r²SCAN run on LaGaSiO₅ (space group P-1, #2), spin-restricted finished: calculated energy gap = 4.18 eV
r²SCAN run on ordered Mn₃Ge₀.₅Si₀.₅ (space group P4/mmm, #123) finished: modulus of rigidity (G) = 93 GPa, E-modulus = 228 GPa
r2SCAN+rVV10 run on Pb2TiO6 (space group P2/c) finished: calculated minimum direct band gap = 1.04 eV
r²SCAN run on Cd₄TlAs₃ (space group R-3m, #166) finished: calculated energy gap = 0.00 eV
r²SCAN run on Hf₃Ta₂InGaSi (10-1) (space group P2₁/m, #11) finished: surface energy = 1.98 J/m²
r²SCAN run on Co₃MoN₄ (space group Pmn2₁, #31) finished: bulk modulus K = 137 GPa
r²SCAN run on LiAg2VO4 (space group Pmn21), (001) surface finished: surface energy = 0.54 J/m²
r²SCAN run on CoPdGe (space group P4/nmm, #129) finished: modulus of rigidity (G) = 46 GPa, E-modulus = 125 GPa
r2SCAN+rVV10 run on Cu₂Zn₃S₄ (space group P-4m2, #115) finished: calculated energy gap = 0.93 eV
r²SCAN run on Ra₂Ge (111) (space group Fm-3m, #225) finished: surface energy = 0.31 J/m²
r²SCAN run on L12 TiPt3 (space group Pm-3m), (221) surface finished: surface energy = 2.18 J/m²
r²SCAN run on MoB2O6 (space group P1), (10-1) surface (remark: may be polar) finished: surface energy = 0.58 J/m²
r²SCAN run on Ag2HfO3 (space group R3c) finished: mean atomic volume = 15.0 Å³ per atom
HSE run on TeS₇ (space group P2₁, #4), carriers: holes finished: hole mass mh along the lowest-mass direction with the HSE06 hybrid functional = 0.58 m0, HSE06-calculated hole mass mh along the highest-mass direction = 10.99 m0, assured valence-band density of states effective mass at the HSE06 level = 2.58 m0, HSE06 hole complexity factor = 2.3, assured HSE06 complexity factor for holes = 2.3, HSE06 minimum direct VB1–VB2 splitting near the VBM = 0.01 eV
HSE run on Ba₄Zn₃Fe₂Si₃O₁₆ (space group P1, #1) finished: calculated energy gap = 3.83 eV
HSE run on SrLa₂Al₂TiO₉ (space group I4/mmm, #139) finished: mean atomic volume = 11.1 Å³ per atom
r²SCAN run on Li₇CrN₄ (space group P-43m, #215) finished: largest local moment = 0.86 μ_B, magnetization = 0.11 T, Fermi-level spin polarization magnitude = 100 %, energy of the lowest non-ferromagnetic order relative to the ferromagnetic state = 39 meV per magnetic atom
r2SCAN+rVV10 run on AgP3 (space group I-42d), no spin finished: mean atomic volume = 19.3 Å³ per atom
r²SCAN run on ScV₂Ge (space group I4₁/amd, #141) finished: calculated energy gap = 0.00 eV
a learned potential, in random cells that it relaxed and DFT didn't run on Fe₇Co₈Sb (space group Pm-3m, #221), pair: Fe Sb finished: E_ord (MLIP energies, cells relaxed with the MLIP and not DFT) = 3 meV per atom
r2SCAN+D4 run on ordered W₀.₅Mo₀.₅S₄ (space group Pc, #7) finished: formation enthalpy = -0.56 eV atom⁻¹
r²SCAN run on Zn₂ZrGeN₄ (space group P2₁/c, #14) finished: magnetization M = 0.00 μB/atom
GGA-PBEsol run on TiCrGe (11-21) (space group P-62m, #189) finished: surface energy = 2.13 J/m²
r²SCAN run on GaHfBO₅ (space group P2₁/c, #14) finished: magnetization M = 0.00 μB/atom